{"formula": "V_O–N complex near the interface of Al2O3 with As-terminated In0.5Ga0.5As(001)", "case": "depth 1.0 Å into a-Al2O3 above interface 1, the upper In0.5Ga0.5As(001) face with As termination", "xc": "HISS", "remark": "one site in one model; one charge is only metastable; the same calculation in HSE06 missed its lab check", "(+1/-1) charge transition level above the VBM of In0.5Ga0.5As [eV]": -0.25, "(0/-1) charge transition level above the VBM of In0.5Ga0.5As [eV]": -0.61}